r2SCAN+rVV10 run on Ta3BN (space group Pnma), no spin finished: volume = 12.4 Å³/atom
HSE06 run on RbSr(CO3)F (space group P-6m2) finished: calculated least direct gap = 5.88 eV, density = 3.55 g/cm³, energy above competing phases = -18 meV/atom